Computed values

| formula | space group | case | theory | remark | result |
|---|---|---|---|---|---|
| InAlP2 (P-4m2) with Te on 6.25% of the P sites (1.4×10²¹ cm⁻³) | - | ordered alloy, periodic array of neutral dopants, at the undoped r2SCAN lattice, no spin-orbit coupling | HSE06 on r²SCAN geometries | not checked against measurements; the sampled k-points may miss some valleys | Fermi level position above the CBM 0.431 eV |
| gaseous Si(OMe)3(dmae) | - | name: (2-dimethylaminoethoxy)trimethoxysilane | ωB97M-V//ωB97X-D3(BJ) | not checked against measurements | vertical IE 8.18 eV; first adiabatic ionization energy 7.29 eV |
| reaction Al(acac)(CH3)* → Al(acac)* + CH3* on Al/Cu-terminated η2-CuAl(001) (axes b < c < a) | - | acac: acetylacetonate | harmonic transition-state theory on optB88-vdW//rev-vdW-DF2 | the same calculation in rev-vdW-DF2 missed its lab check on barriers; the barrier may be too low, as DFT didn't follow the whole path; a much lower path may exist | log₁₀ of the forward rate constant kf (s⁻¹) at 200 °C -5.8; log₁₀ of the forward rate constant kf (s⁻¹) at 300 °C -2.4; log₁₀ of the forward rate constant kf (s⁻¹) at 400 °C 0.0; log10 of the site-normalized backward rate constant in s⁻¹ at unit coverages, 300 °C 2.6 |
| cubic ScAl | Pm-3m, #221 | Mn diffusion by exchange with a vacancy, replacing scandium, with a scandium-site vacancy as its partner | RPBE on r²SCAN geometries | not checked against measurements | impurity–vacancy binding energy (positive if attractive) 0.14 eV |